Calculated properties

| Formula | Case | Method | Remark | Mean Born dynamical charge of lead in the a direction [e] | Average Z*_bb(Pb) [e] | Average Born effective charge of Pb along the c axis [e] | Mean Born dynamical charge of hafnium in the a direction [e] | Average Z*_bb(Hf) [e] | Average Born effective charge of Hf along the c axis [e] |
|---|---|---|---|---|---|---|---|---|---|
| PbHfO3 with the perovskite structure | stress-free, space group R3c, pseudocubic axes a ≤ b ≤ c | PBEsol on r2SCAN+rVV10 geometries | not checked against measurements | 3.53 | 3.53 | 3.53 | 5.65 | 5.65 | 5.65 |